DFT-HSE06 gives hexagonal AlC2Nb2W (P6_3mc, #186) a density of states within about 0.4 eV of the Fermi energy of 0.336 states/eV per atom.
DFT-PBEsol gives monoclinic Ag2In (C2/c, #15) a density of states within about 0.4 eV of the Fermi energy of 0.275 states/eV per atom.
DFT-HSE06 predicts that hexagonal C2SnV3 (P6_3/mmc, #194) has a density of states within about 0.4 eV of the Fermi energy of 0.586 states/eV per atom, an isotropic shear modulus μ (Hill approximation) of 93.61 GPa, a Young's modulus (Voigt–Reuss–Hill average) of 243.4 GPa, an elastic tensor component C11 of 353.4 GPa, an elastic tensor component C12 of 134.2 GPa and an elastic tensor component C13 of 124.5 GPa.
DFT-HSE06 gives Cd3Al3Sb3SO2 (Cm) a density of states within about 0.4 eV of the Fermi energy of 0.085 states/eV per atom and an excess enthalpy over a mechanical mixture of R3m CdAlSbS and R3m CdAlSbO of 5.274 meV per atom.